First-principles data

Task: estimate the LAK on r2SCAN geometries result for an O atom (bonded to 1 In, 1 Ga and 1 Zn at 1.89 to 2.04 Å) in low-density a-InGaZnO₄ (ρ = 5.53 g/cm³) (defect-free, melt-quenched sample 7) (remark: such values missed their lab check; a learned potential made the glass).
Answer: nuclear quadrupole coupling constant C_Q of ¹⁷O 3.94 MHz

Task: estimate the rev-vdW-DF2//r2SCAN+rVV10 result for the reaction MoO2Cl2 → MoO2Cl* + Cl* at a full inhibitor layer of CF3COOH (bound by CF3COOH → C2OF3* + O* + ½ H2; 3.9 per nm²), less one molecule per cell, on bare Mo(110) (1.54 nm² cell) (remark: not checked against measurements).
Answer: energy change of reaction from isolated reactants to adsorbed products -1.34 eV

Task: estimate the transition-state theory on optB88-vdW//r2SCAN+rVV10 (no better than guessing on published processes) result for the initial uptake of HfCl4 with no inhibitor on amorphous Si3N4 with 4.3 NH2 and 4.3 NH per nm² versus amorphous SiO2 with 4.1 OH per nm² (precursor at 10 Pa) (remark: r2SCAN+rVV10 missed its lab check on sticking probabilities; first steps on ideal surfaces, not a film's selectivity; one patch of a glass that a learned potential made; the slab has a lower form; this approach missed its lab check on selectivity; uptake on Si3N4 may be too high).
Answer: log10[uptake rate on Si₃N₄ / uptake rate on SiO₂] at 150 °C 0.0, log10[uptake rate on Si₃N₄ / uptake rate on SiO₂] at 250 °C 0.0 and log10[uptake rate on Si₃N₄ / uptake rate on SiO₂] at 350 °C 0.1

Task: estimate the GGA-PBEsol result for an SnS-type monolayer of GeSe (at +1% biaxial strain, uniform polarization reversal at fixed lattice) (remark: not checked against measurements).
Answer: polarisation switching barrier 29.98 meV per 4-atom cell

Task: estimate the HSE06//r2SCAN+rVV10 result for the removal of one surface atom as GeH(g) on initially bare Si0.5Ge0.5(100), with buckled dimers (p(2×2)), after adsorbing 3.3 HCl per nm² (1.23 nm² supercell) (remark: not checked against measurements; an upper bound; one random arrangement of the alloy).
Answer: energy of removal at the most favourable site found, using surface ligands where any are needed 5.72 eV

Q: What does transition-state theory on rev-vdW-DF2//r2SCAN+rVV10 give for the reaction benzotriazole → C6H4N3* + H* (by N-H scission) on clean Ru(0001) (1.01 nm² surface unit cell, gas-phase pressure of 10 Pa) (remark: this method missed its lab check on sticking probabilities; with estimated vibrations)?
A: The log10(r_net / s⁻¹) per site at 150 °C, competing reactions neglected is 4.4, the log10(r_net / s⁻¹) per site at 250 °C, competing reactions neglected is 4.3, the log10(r_net / s⁻¹) per site at 350 °C, competing reactions neglected is 4.3 and the log10(r_net / s⁻¹) per site at 450 °C, competing reactions neglected is 4.3.

Task: estimate the TASK result for an N vacancy near the interface of Si₃N₄ on the polar faces of GaN (interface 2, GaN (000-1) (N face)/amorphous Si₃N₄, d = 4.0 Å into the Si₃N₄, site bonded to 3 Si atoms) (remark: one site in one model; one charge is only metastable; the same calculation in HSE06 missed its lab check).
Answer: +1/0 CTL relative to the GaN VBM 3.42 eV

Task: estimate the transition-state theory on HSE06-D3(BJ)//r2SCAN+rVV10 result for the reaction O-Co(C5H5)* + H2O → O-Co(OH)* + CpH (co-reactant's ligand exchange; following O-H* + CoCp2 → O-Co(C5H5)* + CpH; the grafted Co is bonded to one O and one OH of the surface) on α-cristobalite SiO₂(101) terminated by 4.9 non-geminal single silanol groups per nm² (1.63 nm² supercell) (remark: r2SCAN+rVV10 missed its lab check on barriers; a spin crossing wasn't calculated; its electronic state is in doubt; the products lie above the transition state; the reference surface isn't in its lowest form; the reference surface relaxed to a lower form).
Answer: log10 of the rate coefficient in s⁻¹ for crossing the barrier out of the adsorbed state at 100 °C 3.8, log10 of the rate coefficient in s⁻¹ for crossing the barrier out of the adsorbed state at 200 °C 5.8, log10 of the rate coefficient in s⁻¹ for crossing the barrier out of the adsorbed state at 300 °C 7.1 and log10 of the rate coefficient in s⁻¹ for crossing the barrier out of the adsorbed state at 400 °C 8.0

Task: estimate the r²SCAN result for an O atom (bonded to 1 In, 1 Ga and 1 Zn; 3.23 Å from the defect) at an O vacancy holding one H (charge +1; as H on metal; the missing O was bonded to 2 Ga and 1 Zn; nearest metals Zn at 1.9 Å, Ga at 1.9 Å, Ga at 1.9 Å, Ga at 3.2 Å and Ga at 3.4 Å) in a-In–Ga–Zn–O with cation ratio In:Ga:Zn = 1:1:4 (remark: not checked against measurements; a learned potential made the glass; without the cell's charged background, about 0.2 eV higher per unit of positive charge; with the core hole its sign may differ).
Answer: O 1s binding energy shift without final-state effects, relative to the O average in the defect-free film -0.25 eV and O 1s binding energy shift in the initial-state approximation, relative to the same atom without the defect 0.05 eV

Task: estimate the r2SCAN-D4//ωB97X-D3(BJ) result for the gas-phase dissociation InMeBr2 → InBr2 + CH3 (remark: not checked against measurements).
Answer: bond strength (BDE, 0 K) 2.33 eV

Task: estimate the HSE06+D3(BJ) result for a Se vacancy with added N near the interface of amorphous HfO2 on monolayer WSe2 (1L-WSe₂ side of interface 1, defect-interface separation 1.6 Å) (remark: one site in one model).
Answer: total spin moment in charge state -1 0.00 μ_B, N–W bond length, the shortest bond of the N atom, in charge state -1 2.013 Å and q_IAO(N), charge state -1 -0.77 e

Q: What does PBEsol ΔSCF on r2SCAN+rVV10 geometries give for a C atom (in C3H5O2; bonded to 2 H and 2 C) of reacted EtCOOH (split into C3H5O2 (on Hf) and H (on O)) on hydroxylated (-111) surface of monoclinic HfO₂ with 2.3 terminal and 2.3 bridging OH groups per nm² (at a coverage of 0.76/nm²) (remark: not checked against measurements; other products may be lower)?
A: The core-level C 1s binding-energy shift (relative to C bonded to 2 H and 2 C in gaseous EtCOOH) is -0.90 eV.